Computed values

Formula	Space group	Functional	Quadrupole coupling size (Ga) [MHz]	Highest NQR line (Ga) [MHz]	Field gradient Vzz (Nb) [×10²¹ V/m²]	Field gradient's asymmetry (Nb)	Quadrupole coupling size (Nb) [MHz]	Highest NQR line (Nb) [MHz]
NbGaCaO5	C2/c	r²SCAN	13.3	6.79	5.80	0.54	44.8	7.29